Calculated properties

compound & symmetry & method & result \\
\hline
Ga$_{3}$Ge & Pm-3m & r2SCAN meta-GGA & unscreened Drude ħω_p 12.13 eV; energy of the lowest plasmon mode 14.23 eV; plasmonic quality factor −ε$_{1}$/ε$_{2}$ at 633 nm 2.8; solar absorptance of an opaque sample 8 %; T$_{lum}$ (film thickness 10 nm) 8 %; absorptive part ε$_{2}$ of the interband dielectric function averaged from 800 to 2500 nm 58 \\
Li$_{2}$UNpN$_{4}$ & I-4m2 & r2SCAN meta-GGA & m$_{e}$* (∥ ab) 8.1 m₀; electron effective mass m$_{e}$* along the c direction 11 m₀ \\
BaNi$_{2}$Si$_{2}$ & P4/nmm & r2SCAN meta-GGA & unscreened Drude ħω_p 4.68 eV; unscreened plasma energy (minimum over polarisation directions) 2.25 eV; energy of the lowest plasmon mode 12.05 eV; plasmonic quality factor −ε$_{1}$/ε$_{2}$ at 633 nm 0.15; solar absorptance of an opaque sample 44 %; T$_{lum}$ (film thickness 10 nm) 35 % \\
ScIn$_{2}$AlO$_{6}$ & R3 & r2SCAN meta-GGA & elastic constant C$_{15}$ 12.6 GPa \\
Cs$_{3}$Pr$_{2}$HoSe$_{6}$ & C2/m & r2SCAN+rVV10 & ⟨V$_{Bader}$⟩(Cs) 37.8 Å³; ⟨V$_{Bader}$⟩(Pr) 21.0 Å³; ⟨V$_{Bader}$⟩(Ho) 16.5 Å³; ⟨V$_{Bader}$⟩(Se) 38.7 Å³ \\
NaUO2F2 & P21/c & r2SCAN+U & abs(m$_{spin}$) on U (SOC) 0.84 Bohr magnetons \\
La$_{2}$(C$_{4}$O$_{4}$)(SO$_{4}$)$_{2}$·4H$_{2}$O & P2$_{1}$/c & r2SCAN+rVV10 & ⟨q$_{Bader}$⟩(La) 2.36 e; ⟨q$_{Bader}$⟩(H) 0.63 e; ⟨q$_{Bader}$⟩(C) 0.89 e; ⟨q$_{Bader}$⟩(S) 4.10 e; ⟨q$_{Bader}$⟩(O) -1.34 e \\
Fr$_{2}$VCl$_{5}$ & P4/mmm & r2SCAN+U+rVV10 shifted to the HSE06 gap & static refractive index n(0) 1.71; ion-clamped dielectric constant 2.94; real refractive index (589 nm) 1.75; static electronic birefringence 0.050; birefringence at 589 nm 0.063; Abbe number 28 \\
Fr$_{2}$NaAlF$_{6}$ & R-3m & r2SCAN meta-GGA & theoretical direct gap E$_{g}$^dir 7.38 eV; bandgap calculated with spin–orbit coupling (SOC) 6.99 eV; theoretical direct band gap with SOC 7.01 eV \\
Si$_{2}$BP & I-42d & r2SCAN meta-GGA & B/G ratio 1.19; v$_{l}$ 9.98 km s⁻¹; shear wave velocity 6.28 km s⁻¹; Debye sound velocity v$_{D}$ 6.92 km s⁻¹; Debye temperature 831 K; minimum lattice thermal conductivity κ$_{min}$ 2.0 W/(m K) \\
ScMnAl & Imma & r2SCAN meta-GGA & elastic constant C$_{11}$ 160 GPa; elastic constant C$_{12}$ 30.3 GPa; elastic constant C$_{13}$ 42.6 GPa; elastic constant C$_{22}$ 175 GPa; elastic constant C$_{23}$ 39.2 GPa; elastic constant C$_{33}$ 163 GPa \\
AgCu2NbSe4 & P-42m & r2SCAN+rVV10 & ⟨V$_{Bader}$⟩(Ag) 23.0 Å³; ⟨V$_{Bader}$⟩(Cu) 14.7 Å³; ⟨V$_{Bader}$⟩(Nb) 14.2 Å³; ⟨V$_{Bader}$⟩(Se) 31.5 Å³ \\
C$_{15}$H$_{16}$IN$_{3}$O$_{5}$ & P-1 & r2SCAN+rVV10 & ΔH$_{f}$ -0.22 eV atom⁻¹ \\
Tl$_{2}$W$_{2}$O$_{7}$ & P2$_{1}$/c & r2SCAN meta-GGA & ΔH$_{f}$ -2.00 eV atom⁻¹ \\
CaBiGaO$_{5}$ & C2/c & r2SCAN meta-GGA & dE_g/dP 65.7 meV/GPa; theoretical volume deformation potential of the band gap a$_{V}$ -5.89 eV; theoretical hydrostatic deformation potential of the lowest direct gap (dE/d ln V) -5.89 eV; bulk modulus 89.7 GPa \\
Tl$_{2}$TcBr$_{6}$ & Fm-3m & r2SCAN+rVV10 & E above hull 0.0 meV atom⁻¹; E$_{coh}$ 3.06 eV atom⁻¹; density ρ 6.12 g/cm³; formation energy with SOC -0.770 eV atom⁻¹ \\
Li$_{2}$Pt(OH)$_{6}$ & P2$_{1}$/c & r2SCAN meta-GGA & cell volume per atom 8.1 Å^3/atom \\
Sc$_{2}$CBi & P6$_{3}$/mmc & r2SCAN meta-GGA & V$_{zz}$ at the Sc nucleus 1.59 ×10²¹ V/m²; Sc-site field-gradient asymmetry parameter 0.00; absolute value of the nuclear quadrupole coupling constant of scandium 8.46 MHz; maximum scandium nuclear quadrupole resonance (NQR) frequency 1.81 MHz; V$_{zz}$ at the C nucleus 0.49 ×10²¹ V/m²; C-site field-gradient asymmetry parameter 0.00 \\
MoRuGe & P-6m2 & r2SCAN meta-GGA & bulk modulus B 251 GPa \\
Sc$_{3}$Zr$_{2}$In$_{3}$ & Immm & r2SCAN meta-GGA & net spin moment 0.00 μB/atom \\
V$_{2}$Fe$_{3}$Al$_{3}$ & Immm & r2SCAN meta-GGA & elastic constant C$_{11}$ 198 GPa; elastic constant C$_{12}$ 47.2 GPa; elastic constant C$_{13}$ 109 GPa; elastic constant C$_{22}$ 274 GPa; elastic constant C$_{23}$ 24.8 GPa; elastic constant C$_{33}$ 291 GPa \\
monoclinic C7H5AgN2 & P2_1/c, monoclinic & r2SCAN+rVV10 & per-atom electron population of the occupied Ag(4d) states 9.8; silver 4d band centre (filled states only, valence band top at zero) -2.57 eV; per-atom electron population of the occupied C(2p) states 2.8; carbon 2p band centre (filled states only, valence band top at zero) -5.21 eV; per-atom electron population of the occupied N(2p) states 3.7; nitrogen 2p band centre (filled states only, valence band top at zero) -4.84 eV \\
ZrNb$_{2}$Al & P4/mmm & r2SCAN meta-GGA & resistivity × MFP, worst axis 12.0 ×10⁻¹⁶ Ω m² \\
triclinic C13H13AgN4O3S & P-1 & HSE06 hybrid DFT & theoretical direct gap E$_{g}$^dir 3.00 eV; bandgap calculated with spin–orbit coupling (SOC) 2.93 eV \\
Y$_{2}$Pt$_{4}$InSi$_{3}$ & P-4m2 & r2SCAN meta-GGA & bulk modulus B 151 GPa \\
AmSi$_{2}$O$_{2}$N$_{2}$ & P1 & r2SCAN meta-GGA & minimum Si–O interatomic distance 1.61 Å; minimum Si–N interatomic distance 1.72 Å; minimum Am–O interatomic distance 2.47 Å \\
K$_{2}$MgNpO$_{6}$ & Fm-3m & r2SCAN meta-GGA & orbital-resolved DOS at E$_{F}$ for Np 6d (eV⁻¹ per Np atom) 0.003; orbital-resolved DOS at E$_{F}$ for Np 5f (eV⁻¹ per Np atom) 0.54; orbital-resolved DOS at E$_{F}$ for O 2p (eV⁻¹ per O atom) 1.39 \\
Ho$_{3}$Os & Pnma & r2SCAN meta-GGA & density of states at the Fermi level with spin-orbit coupling 0.62 per eV per atom \\
RbAgHg2Br6 & C2/c & r2SCAN+rVV10 & ΔH$_{f}$ -0.75 eV atom⁻¹ \\
BaAg4Au8 & I4/mmm & r2SCAN meta-GGA & ε$_{2}$ at 3 eV excluding the intraband (Drude) term 6.5; ε$_{2}$ at 5 eV excluding the intraband (Drude) term 5.2 \\
La$_{2}$PdZn$_{2}$ & C2/m & r2SCAN meta-GGA & plasma frequency ω$_{p}$ 2.57 eV; rms band velocity at the Fermi level 2.96 ×10⁵ m/s; product of resistivity and mean free path 24.3 ×10⁻¹⁶ Ω m²; lowest Drude plasma frequency 2.41 eV; plasma frequency along the direction where it is highest 2.77 eV; figure of merit ρλ along the optimal transport axis 21.5 ×10⁻¹⁶ Ω m² \\
Fr$_{3}$CrF$_{6}$ & Fm-3m & r2SCAN+U & ⟨q$_{Bader}$⟩(Fr) 0.93 e; ⟨q$_{Bader}$⟩(Cr) 2.05 e; ⟨q$_{Bader}$⟩(F) -0.81 e \\